First-principles data

According to DFT (r2SCAN), the (11-20) surface of rhombohedral LaIrAs2 (space group #166) (thickness t = 10.2 Å) has a mean nearest-neighbor separation of 2.596 Å, a film thickness measured between the outermost atomic centers of 8.400 Å and a closest atom–atom distance of 2.392 Å. According to DFT (r2SCAN), the (11-20) surface of rhombohedral VTa2NbC4 (space group #160) (thickness t = 7.7 Å) has a mean nearest-neighbor separation of 2.083 Å, a film thickness measured between the outermost atomic centers of 6.330 Å and a closest atom–atom distance of 1.925 Å. At the DFT (r2SCAN) level, the (101) surface of Hf4NiAl (space group P4/mcc) (4.1 Å film) shows a mean nearest-neighbor separation of 2.603 Å, a film thickness measured between the outermost atomic centers of 2.510 Å and a closest atom–atom distance of 2.386 Å. At the r2SCAN+D3(BJ) level, a two-dimensional crystal of CdCl2-type cadmium bromide (number of layers: 3) shows a mean nearest-neighbor separation of 2.788 Å, a vertical height h between the lowest and highest atoms of 15.83 Å and an avg. interlayer spacing of 6.341 Å. At the DFT (r2SCAN) level, the (110) surface of Pt3Sb2 (space group Ibam) (11.1 Å film) shows a mean nearest-neighbor separation of 2.594 Å, a film thickness measured between the outermost atomic centers of 10.13 Å and a closest atom–atom distance of 2.542 Å. At the DFT (r2SCAN) level, the (10-10) surface of hexagonal Ca6Pd2Ge (space group #189) (thickness t = 20.1 Å) shows a mean nearest-neighbor separation of 2.963 Å, a film thickness measured between the outermost atomic centers of 19.09 Å and a closest atom–atom distance of 2.699 Å. At the DFT (PBEsol) level, the (100) surface of orthorhombic UPb2 (space group #65) (thickness t = 9.0 Å) shows a mean nearest-neighbor separation of 2.940 Å, a film thickness measured between the outermost atomic centers of 7.959 Å and a closest atom–atom distance of 2.387 Å. According to DFT (r2SCAN), the (110) surface of cubic ZrPdNiSn (space group #216) (thickness t = 4.5 Å) has a mean nearest-neighbor separation of 2.583 Å, a film thickness measured between the outermost atomic centers of 2.538 Å and a closest atom–atom distance of 2.524 Å.